We ran GGA-PBEsol on a Cu<sub>Si</sub> center in wurtzite-derived BeSiN<sub>2</sub> (on 1 of 8 sublattice sites) and found that its net spin moment of the cell is 3 μB and its largest spin moment on one atom is 0.798 μB. When a neutral V<sub>Ba</sub> center (site 2 of 2) in PtBa<sub>6</sub>S<sub>5</sub> (C2/m) (supercell of 36 atoms) is calculated with r²SCAN, the mean outward shift of the defect site's first shell of neighbours is 0.170 Å and the largest shift of a host atom is 0.284 Å.